Computed values

We ran CCSD(T)//ωB97X-D3(BJ) on the gas-phase ligand-exchange reaction Ru(CH3)Cl3 + Al(CH3)3 → Ru(CH3)2Cl2 + Al(CH3)2Cl (remark: not checked against measurements; a ground state's spin is unsure) and found that its reaction enthalpy at 298 K is -136.2 kJ/mol.
We ran HSE06 on r2SCAN geometries on an In atom (neighbours O at 2.09, 2.09, 2.15, 2.20 and 2.24 Å; nearest metal In at 3.26 Å; 4.94 Å from the defect) at an O vacancy holding one H (charge 0; as H on metal; the missing O was bonded to 1 In and 2 Ga; nearest metals Ga at 1.8 Å, Ga at 2.0 Å, In at 2.4 Å, Zn at 3.3 Å and In at 3.6 Å) in amorphous oxide with a metal composition of In:Ga:Zn = 1:3:2 (remark: not checked against measurements; a learned potential made the glass; this method's Ga and In couplings were 30 to 70% too small in two measured radicals; the isotropic part lacks core polarization; this form is never the stable one in HSE06) and found that its isotropic ¹¹⁵In hyperfine coupling is 111 MHz, its principal ¹¹⁵In hyperfine value (smallest in size) is 109 MHz, its principal ¹¹⁵In hyperfine value (middle in size) is 109 MHz and its principal ¹¹⁵In hyperfine value (largest in size) is 114 MHz.
When *CH2 → *CH + *H on the Si/Ti-terminated Ti5Si3(0001) facet is calculated with optB88-vdW//rev-vdW-DF2 (remark: not checked against measurements; the program warned about an electronic state), the reaction energy (each species adsorbed separately) is -1.02 eV.
We ran r²SCAN on a silicon monovacancy complexed with nitrogen in an interstitial position (V_{Si}–N_{i}) in TiSi2 (Cmcm, orthorhombic) (vacancy on the 4c Si site whose nearest neighbor is Si at 2.51 Å, in a hole beside the vacant site) (remark: not checked against measurements) and found that its formation energy relative to that of N's most stable site (extreme Ti-rich limit, where a native defect costs no energy) is 0.23 eV, its formation energy relative to that of N's most stable site (extreme Si-rich limit, where a native defect costs no energy) is 1.76 eV and its formation energy relative to that of N's most stable site (chemical potentials midway between their two extremes) is 0.23 eV.
When a substitutional sulfur impurity complexed with a substitutional germanium impurity (SSi–GeSi) in Si (spin magnetic moments of 1 and 0 μB in charge states +1 and 0, respectively) is calculated with HISS (remark: this method missed its lab check), the transition level above valence band (+1/0) is 1.30 eV and the transition level below conduction band (+1/0) is 0.11 eV.
When the B adatom defect in free-standing monolayer MoSe2 (2H phase) is calculated with dielectric-dependent range-separated hybrid r2SCAN, the highest stable charge is 1 e and the lowest stable charge is -1 e.
When an O atom (neighbours Ga at 1.84 Å (which has 4 O), In at 2.12 Å (5 O), In at 2.21 Å (6 O); 2.47 Å from the defect) at an O vacancy (charge 0; the missing O was bonded to 2 In and 2 Ga; nearest metals Ga at 1.7 Å, Ga at 1.8 Å, In at 2.0 Å, In at 2.4 Å and In at 3.5 Å) in amorphous oxide with a metal composition of In:Ga:Zn = 3:2:1 is calculated with HSE06 on r2SCAN geometries (remark: such values missed their lab check; a learned potential made the glass; includes a lasting rearrangement of the glass), the quadrupole coupling C_Q of ¹⁷O is 4.42 MHz and the field-gradient asymmetry η is 0.13.
When a substitutional carbon impurity at the oxygen site (CO) in alpha-Al2O3 (R-3c, rhombohedral) (charge +4, atom: O with 1 C at 1.32 Å and 2 Al at 1.96 to 1.99 Å, 1.3 Å from the defect) is calculated with PBEsol ΔSCF on r2SCAN geometries (remark: such values missed their lab check; metastable, as the same atoms form a lower defect), the core-level O 1s binding-energy shift (relative to the perfect crystal) is 4.35 eV.